[r2SCAN+SOC] NbTi₂B₂ (P4/mbm): computed energy band gap = 0.00 eV
[EV93] Ni₂Pt₇ (P3̄1m): magnetic moment per atom = 0.43 μB/atom
[HSE06] Zn₂YGe (P4/mmm): C13 = 35.21 GPa, C33 = 110.8 GPa, C44 = 53.51 GPa, Poisson's ratio (Voigt–Reuss–Hill average) = 0.209, isotropic aggregate V_P = 4.711 km/s, speed of sound (shear waves, polycrystal) = 2.857 km/s
[PBEsol] Sc4NbV3Si4 (I-42m): magnetic moment per atom = 0.10 μB/atom
[PBEsol] SiC (silicon carbide) (Imm2) (remark: doubtful: the gap is so narrow that the bands may be crossed or inverted): computed direct band gap = 1.481 eV; vs experiment: SiC (cubic, F-43m): smallest direct gap = 6.0 eV (300 K)
[MS0] Sc₆Mg₂O (Fm3̄m): formation energy = -0.67 eV per atom
[PBEsol] NiMo₃Ta₂ (R3̄m): density of states N(E) averaged over approximately E_F ± 0.2 eV = 1.205 states/eV per atom, Voigt–Reuss–Hill shear modulus = 76.93 GPa, polycrystalline Young's modulus (Hill) = 209.0 GPa, C11 = 369.2 GPa, C12 = 219.7 GPa, C13 = 156.8 GPa
[HSE06] TeSnO₄ (P2₁3): m_e* = 0.82 m0